* H₂O* + F* → HF* + OH* on Ru(0001): harmonic transition-state theory on RPBE//rev-vdW-DF2 log10 of the backward rate constant in s⁻¹ (300 °C, per site at unit coverages) 12.2
* AlF₂I* → AlFI* + F* on Al/Ir-terminated IrAl(110): harmonic transition-state theory on rev-vdW-DF2 (remark: this method missed its lab check on barriers) log10 of the backward rate constant in s⁻¹ (300 °C, per site at unit coverages) 10.1, log10 of the reaction probability per collision from the gas (300 °C) 0.0
* splitting of surface-bound SiH₂SiH₂ into 2 surface-bound SiH₂ fragments on silicon-terminated CoSi₂(111): harmonic transition-state theory on r²SCAN+rVV10//rev-vdW-DF2 (remark: the same calculation in rev-vdW-DF2 missed its lab check on barriers; no saddle was found on the path) log10 of the backward rate constant in s⁻¹ (300 °C, per site at unit coverages) 12.1
* the reaction SiCl2I2* → SiClI2* + Cl* on Ni-terminated δ-Ni2Si(100) (axes b < a < c): harmonic transition-state theory on r²SCAN+rVV10//rev-vdW-DF2 (remark: the same calculation in rev-vdW-DF2 missed its lab check on barriers; a bond is so stretched that an adsorbate may be little more than its pieces; the saddle is mainly another motion than the bond's breaking) log10 of the backward rate constant in s⁻¹ (300 °C, per site at unit coverages) -5.0
* *CHCHCHCCH → *CHCCH + *C₂H₂ on the Si-terminated (101̄2) facet of TaSi₂: harmonic transition-state theory on r²SCAN+rVV10//rev-vdW-DF2 (remark: the same calculation in rev-vdW-DF2 missed its lab check on barriers; the surface itself rearranges) log10 of the backward rate constant in s⁻¹ (300 °C, per site at unit coverages) 0.6
* CH₃CH(CH₃)NCHCHNC(CH₃)CH₃* → CH₃CH(CH₃)NCHCHNC(CH₂)CH₃* + H* on Ni/Si-terminated NiSi(111): harmonic transition-state theory on optB88-vdW//rev-vdW-DF2 (remark: the same calculation in rev-vdW-DF2 missed its lab check on barriers) log10 of the backward rate constant in s⁻¹ (300 °C, per site at unit coverages) -1.4
* AlH(CH₃)₂F(ads) + TiF₃(ads) → Ti(CH₃)F₃(ads) + AlH(CH₃)F(ads) on Al-terminated γ-TiAl(110): harmonic transition-state theory on RPBE//rev-vdW-DF2 (remark: the barrier may be too low, as DFT didn't follow the whole path) log10 of the backward rate constant in s⁻¹ (300 °C, per site at unit coverages) 1.3
* the reaction AlFI* → AlI* + F* on Al/Rh-terminated RhAl(110): harmonic transition-state theory on optB88-vdW//rev-vdW-DF2 (remark: the same calculation in rev-vdW-DF2 missed its lab check on barriers) log10 of the backward rate constant in s⁻¹ (300 °C, per site at unit coverages) 10.9
* surface reaction Mo(HI)(NH)I₂(ads) → Mo(NH)I₂(ads) + HI(ads) on Mo/N-terminated β-Mo₂N(001): harmonic transition-state theory on optB88-vdW//rev-vdW-DF2 (remark: the same calculation in rev-vdW-DF2 missed its lab check on barriers; the program warned about an electronic state; the path may not begin at the reactant's pose; only an estimate, as no saddle converged) log10 of the backward rate constant in s⁻¹ (300 °C, per site at unit coverages) 8.9
* RuO₃(OH)(ads) → RuO₄(ads) + H(ads) on Al-terminated RuAl(100): harmonic transition-state theory on r²SCAN+rVV10//rev-vdW-DF2 (remark: the same calculation in rev-vdW-DF2 missed its lab check on barriers; the surface itself rearranges) log10 of the backward rate constant in s⁻¹ (300 °C, per site at unit coverages) 5.1
* the reaction SiH3OC(CH3)(CHC(CH3)(O))* → SiH2OC(CH3)(CHC(CH3)(O))* + H* on Co(0001): harmonic transition-state theory on rev-vdW-DF2 (remark: this method missed its lab check on barriers; the path may rise further; it probably has a faster way to split; only an estimate, as no saddle converged; further bonds break past the saddle) log10 of the backward rate constant in s⁻¹ (300 °C, per site at unit coverages) -9.4, log10 of the reaction probability per collision from the gas (300 °C) -0.2
* BBB* → B2* + B* on Al/Sc-terminated Al₃Sc(111): harmonic transition-state theory on r²SCAN+rVV10//rev-vdW-DF2 (remark: the same calculation in rev-vdW-DF2 missed its lab check on barriers; the surface itself rearranges; an adsorbed atom has sunk below the surface) log10 of the backward rate constant in s⁻¹ (300 °C, per site at unit coverages) -3.0
* reaction of adsorbed NH₃ with adsorbed Cl to form adsorbed NH₂ and adsorbed HCl on the Si-terminated (111) facet of NiSi₂: harmonic transition-state theory on optB88-vdW//rev-vdW-DF2 (remark: the same calculation in rev-vdW-DF2 missed its lab check on barriers) log10 of the backward rate constant in s⁻¹ (300 °C, per site at unit coverages) 13.1
* the reaction Nb(CH3)3Cl2* → Nb(CH2)(CH3)2Cl2* + H* on Si-terminated NbSi2(10-12): harmonic transition-state theory on RPBE//rev-vdW-DF2 (remark: a bond is so stretched that an adsorbate may be little more than its pieces; the barrier may be too low, as DFT didn't follow the whole path) log10 of the backward rate constant in s⁻¹ (300 °C, per site at unit coverages) -1.9
* the reaction SiCl2* → SiCl* + Cl* on Mo(110) precovered with 14.3 Si per nm², 1.12 nm² cell: harmonic transition-state theory on optB88-vdW//rev-vdW-DF2 (remark: the same calculation in rev-vdW-DF2 missed its lab check on clean surfaces' barriers) log10 of the backward rate constant in s⁻¹ (300 °C, per site at unit coverages) 6.4, log10 of the reaction probability per collision from the gas (300 °C) 0.0
* reaction Co(tmeda)Cl2* + Si* → Co(tmeda)Cl* + SiCl* on Co/Si-terminated CoSi(100), tmeda: tetramethylethylenediamine: harmonic transition-state theory on r²SCAN+rVV10//rev-vdW-DF2 (remark: the same calculation in rev-vdW-DF2 missed its lab check on barriers; the slab's lower magnetic state isn't used) log10 of the backward rate constant in s⁻¹ (300 °C, per site at unit coverages) 11.2
* dissociation of adsorbed Al(Me-amd)I2 into adsorbed AlI₂ and adsorbed Me-amd on the Al/Co-terminated (110) surface of CoAl, Me-amd: N,N'-dimethylacetamidinate: harmonic transition-state theory on optB88-vdW//rev-vdW-DF2 (remark: the same calculation in rev-vdW-DF2 missed its lab check on barriers; a bond is so stretched that an adsorbate may be little more than its pieces; close to its periodic image, so may depend on the cell's size; only an estimate, as no saddle converged; further bonds break past the saddle) log10 of the backward rate constant in s⁻¹ (300 °C, per site at unit coverages) -5.1
* reaction SiClN(C(CH3)(NCH3))(CH3)* → Me-amd* + SiCl* on Sc/Si-terminated ScSi(010) (axes c < a < b), Me-amd: N,N'-dimethylacetamidinate: harmonic transition-state theory on rev-vdW-DF2 (remark: this method missed its lab check on barriers; the program warned about an electronic state; a bond is so stretched that an adsorbate may be little more than its pieces; the barrier may be far too high, as the path may not begin at the reactant's lowest pose; no saddle was found on the path; further bonds break past the saddle) log10 of the backward rate constant in s⁻¹ (300 °C, per site at unit coverages) -3.0
* BBB* → B2* + B* on Al/Ni-terminated NiAl(110): harmonic transition-state theory on rev-vdW-DF2 (remark: this method missed its lab check on barriers; the surface itself rearranges; the saddle has no imaginary mode on a rigid slab) log10 of the backward rate constant in s⁻¹ (300 °C, per site at unit coverages) 4.1
* surface reaction NH₃_ads + Br_ads → NH₂_ads + HBr_ads on Si-terminated tetragonal MoSi₂(112): harmonic transition-state theory on rev-vdW-DF2 (remark: this method missed its lab check on barriers) log10 of the backward rate constant in s⁻¹ (300 °C, per site at unit coverages) 12.2
* *Ti(C₂H₅)I₃ → *TiI₃ + *C₂H₅ on the Al-terminated (110) facet of Al₃Ti: harmonic transition-state theory on r²SCAN+rVV10//rev-vdW-DF2 (remark: the same calculation in rev-vdW-DF2 missed its lab check on barriers; the saddle has no imaginary mode on a rigid slab; may include the slab's own magnetism) log10 of the backward rate constant in s⁻¹ (300 °C, per site at unit coverages) 10.2
* SiCl₃I* dissociation to SiCl₂I* + Cl* over Si-terminated HfSi(210) (lattice constants b < c < a): harmonic transition-state theory on r²SCAN+rVV10//rev-vdW-DF2 (remark: the same calculation in rev-vdW-DF2 missed its lab check on barriers; it probably has a faster way to split; no saddle was found on the path) log10 of the backward rate constant in s⁻¹ (300 °C, per site at unit coverages) 3.2, log10 of the reaction probability per collision from the gas (300 °C) 0.0
* the reaction Al(CH3)3Cl* + TaCl4* → Al(CH3)2Cl* + Ta(CH3)Cl4* on Al-terminated Al3Ta(110): harmonic transition-state theory on r²SCAN+rVV10//rev-vdW-DF2 (remark: the same calculation in rev-vdW-DF2 missed its lab check on barriers) log10 of the backward rate constant in s⁻¹ (300 °C, per site at unit coverages) 1.9
* scission of CH₂N* into CH₂* and N* on the (011) face of PtSi terminated by Si (axes b < a < c): harmonic transition-state theory on RPBE//rev-vdW-DF2 (remark: the surface itself rearranges; a lower minimum than the products' lies just after the saddle; a much lower path may exist) log10 of the backward rate constant in s⁻¹ (300 °C, per site at unit coverages) 3.9